First-principles data

Task: estimate the PBEsol+DMFT result for MnIn12 (Im-3) (at 3 GPa).
Answer: largest local d moment surviving at long times in the paramagnet 3.518 Bohr magnetons and maximum instantaneous local moment of a d shell 3.665 Bohr magnetons

Task: estimate the mBEEF result for Bi₈Te₃ (R-3m).
Answer: ΔHf -0.09 eV per atom